DFT results

[r²SCAN+rVV10 shifted to the HSE06 gap] Cs3Ge2Br4Cl3 (Imm2): calculated offset of the absorption onset above the band gap = 0.00 eV, threshold energy for direct absorption of 10 per micrometer = 2.57 eV, absorption coefficient at 589 nm from direct transitions = 6.1 per μm, η_max of an ideal 0.5 μm thick solar cell (direct transitions only) = 28.0 %
[r²SCAN shifted to the HSE06 gap] BaCdAsF (P4/nmm, tetragonal): calculated offset of the absorption onset above the band gap = 0.36 eV, threshold energy for direct absorption of 10 per micrometer = 2.69 eV, absorption coefficient at 589 nm from direct transitions = 2.1 per μm, η_max of an ideal 0.5 μm thick solar cell (direct transitions only) = 17.5 %